First-principles data

According to MACE-MPA-0 (machine-learned potential), Hg₂GeSiAs₄ [I4̄] (remark: without LO-TO splitting) has a highest Γ-point phonon frequency of 316 1/cm.